{"compound": "orthorhombic HfMnZr", "space_group": "Imma", "method": "PBE", "density ρ [g/cm^3]": 9.729, "mean distance to the closest neighbouring atom [Å]": 2.707, "lattice parameter a [Å]": 5.294, "b lattice parameter [Å]": 5.981, "c-axis length [Å]": 7.001, "avg. NN distance at the Hf site (12 neighbors) [Å]": 2.950}